AuRbCsBr (F4̄3m, no. 216) by DFT-LDA (remark: doubtful: it includes the strain energy of another functional's geometry) -> formation energy from the elements -1.02 eV/atom
Y2CoPtC (P4/mmm) by optB88-vdW -> formation energy from the elements -0.79 eV/atom
CdZnPt₂Sr (I4̄m2, no. 119) by r2SCAN+SOC -> formation energy from the elements -0.62 eV/atom
Al₂ZnTe₄ (Fd3̄m, no. 227) by PET-MAD-S 1.6 (machine-learned potential) -> formation energy from the elements -0.52 eV/atom
Ag₂NaKSe₂ (P3̄m1, no. 164) by PBEsol+D3(BJ) (remark: doubtful: it relaxed to a cell whose proportions differ from the given one's by over 8%) -> formation energy from the elements -0.61 eV/atom
Zn₂Ca₂S₃Se (Pm, no. 6) by DFT (PBEsol) -> formation energy from the elements -1.31 eV/atom
AlZn₃Sr (I4mm, no. 107) by HSE06 hybrid DFT -> formation energy from the elements -0.20 eV/atom
Cu2GeS4 (I-42m) by vdW-DF-cx (remark: doubtful: it includes the strain energy of another functional's geometry) -> formation energy from the elements -0.31 eV/atom
CdYCsI₆ (P312, no. 149) by r2SCAN+SOC -> formation energy from the elements -1.51 eV/atom
Be₄Cd₂S₅Se (R3m, no. 160) by PET-OMAD-S (machine-learned potential) -> formation energy from the elements -0.80 eV/atom
Hf3ZrN4 (P4/mmm) by SCAN -> formation energy from the elements -1.97 eV/atom
Ca5Sb2OTe (P4/mmm) by SevenNet-0 (machine-learned potential) -> formation energy from the elements -1.63 eV/atom
Sr₆Te₂S₃Se (C2, no. 5) by r2SCAN+D3(BJ)-ATM -> formation energy from the elements -2.32 eV/atom
La₂SrO₄ (C2/m, no. 12) by rVV10 -> formation energy from the elements -3.29 eV/atom
monoclinic NbYO₄ by r2SCAN meta-GGA -> formation energy from the elements -3.47 eV/atom
MnSrCs₂Br₆ (P3̄m1, no. 164) by PET-OMat-S (machine-learned potential) -> formation energy from the elements -1.76 eV/atom